PBE+U gives rhombohedral VCr2AlO6 [R3] (remark: not the ground state) a largest spin moment on one atom of 3.062 μB. r²SCAN gives a (0001) slab of rhombohedral MgCuO3 [R-3] (d_slab = 13.7 Å) a largest spin moment on one atom of 0.831 μB. vdW-DF2 predicts that rhombohedral CuCrSe2 [R3m] has a largest spin moment on one atom of 2.942 μB. HSEsol predicts that an O atom occupying a P lattice site in a sheet of BP (1-in-16 replacement) has a largest spin moment on one atom of 0.088 μB. PBE predicts that AgCrZrSe4 [P2/m] has a largest spin moment on one atom of 2.758 μB. HSE03 gives orthorhombic RbCeOSe [Pmm2] (ε_biaxial = +1.2%, strain plane (001) in the ordered-cell basis) a largest spin moment on one atom of 0.881 μB. PBE+D3(BJ) gives a Fe atom occupying a Ga lattice site (site 4 of 4) in trigonal ordered GaSe0.75S0.25 [P3m1] (+2% (0001) epitaxial strain, dopant fraction 1/16) a largest spin moment on one atom of 2.734 μB. PW91 predicts that rhombohedral GdAlO3 [R-3c] has a largest spin moment on one atom of 6.921 μB. When GdAlO3 (Pnma) is measured, the ordered moment is 6.1 μB (for Gd, below 0.83 of the Néel temperature, neutron diffraction).